First-principles data

Formula & Space group & System & Theory & Remark & Result \\
\hline
MgCdZn₂O₄ & No. 65 & - & rSCAN & doubtful & directionally averaged hole effective mass (harmonic mean) 0.836 m_0 \\
Hf₂VS₆ & No. 148 & - & rMGGAC & - & mean density of states in a window of roughly ±0.2 eV centred on E_F 0.460 states/eV per atom; DOS spin polarization near E_F 87.69 %; largest local spin magnetic moment μ_spin 1.321 Bohr magnetons \\
Sr₄Ca₂SnGeTe₈ & No. 12 & - & r2SCAN & - & ΔE_f -1.49 eV atom⁻¹ \\
Ti₃Te₄ & No. 148 & (0001) plane strained biaxially by -1% & r²SCAN+D3(BJ)-ATM & - & V/N 27.8 A^3/atom \\